{"formula": "Sr2GaSbO6", "sg": "I4/m", "case": "interstitial H, in the growth that favours it most", "xc": "r2SCAN with HSE06 band edges", "formation energy with Fermi level at valence band top (charge +1) [eV]": -1.30, "formation energy with Fermi level at valence band top (charge 0) [eV]": 1.92}
{"formula": "CaZn3O4", "sg": "Cm", "case": "Al on Zn's site, site 2a at 0.5 0 0.49, in the growth that favours it most", "xc": "r2SCAN with HSE06 band edges", "formation energy with Fermi level at valence band top (charge +1) [eV]": -2.72, "formation energy with Fermi level at valence band top (charge 0) [eV]": 0.26}
{"formula": "lithium orthoantimonate (Li3SbO4)", "sg": "No. 13", "case": "interstitial H atom, in the growth regime where the defect forms most readily", "xc": "r2SCAN with HSE06 band edges", "formation energy with Fermi level at valence band top (charge +1) [eV]": -2.13, "formation energy with Fermi level at valence band top (charge -1) [eV]": 6.82}
{"formula": "Ba2SiSe4", "sg": "No. 11", "case": "Se-on-Si antisite defect, in the growth regime where the defect forms most readily", "xc": "r2SCAN+rVV10 with HSE06 band edges", "remark": "further charges may be stable", "formation energy with Fermi level at valence band top (charge -4) [eV]": 9.11}
{"formula": "Ca2Mg(PO4)2·2H2O", "sg": "No. 2", "case": "interstitial O, in the growth regime where the defect forms most readily", "xc": "r2SCAN with HSE06 band edges", "formation energy with Fermi level at valence band top (charge +1) [eV]": 2.01, "formation energy with Fermi level at valence band top (charge 0) [eV]": 2.90, "formation energy with Fermi level at valence band top (charge -1) [eV]": 6.62, "formation energy with Fermi level at valence band top (charge -2) [eV]": 9.81}
{"formula": "strontium tellurate (SrTeO4)", "sg": "No. 60", "case": "interstitial H atom, in the growth regime where the defect forms most readily", "xc": "r2SCAN with HSE06 band edges", "formation energy with Fermi level at valence band top (charge +1) [eV]": -2.10, "formation energy with Fermi level at valence band top (charge 0) [eV]": 1.40, "formation energy with Fermi level at valence band top (charge -1) [eV]": 4.35}
{"formula": "orthorhombic dibarium silicate", "sg": "No. 62", "case": "Si-site vacancy, in the growth regime where the defect forms most readily", "xc": "r2SCAN with HSE06 band edges", "remark": "further charges may be stable", "formation energy with Fermi level at valence band top (charge -3) [eV]": 11.63, "formation energy with Fermi level at valence band top (charge -4) [eV]": 14.82}
{"formula": "Cs4Mg3H10", "sg": "Cmce", "case": "H vacancy, site 8f at 0 0.26 0.35, in equilibrium with the phases into which the crystal would decompose", "xc": "r2SCAN with HSE06 band edges", "formation energy with Fermi level at valence band top (charge +1) [eV]": -2.13, "formation energy with Fermi level at valence band top (charge 0) [eV]": 0.60, "formation energy with Fermi level at valence band top (charge -1) [eV]": 4.52}